First-principles data

According to r2SCAN+rVV10, Tb-doped monoclinic ZrO2 (P21/c) with Tb on 6.25% of cation sites and charge-compensating vacancies on 1.56% of O sites (no applied stress, one SQS realization with cell contents Zr30Tb2O63) has a mean Bader charge of O of -1.34 e. At the r2SCAN+rVV10 level, Be-doped monoclinic ZrO2 (P21/c) with Be on 3.12% of cation sites and charge-compensating vacancies on 1.56% of O sites (polar-phase (111) in-plane lattice, ε∥ = +2%, this phase in its lowest-energy epitaxial orientation, single quasirandom Zr31BeO63 supercell) shows a mean Bader charge of O of -1.34 e.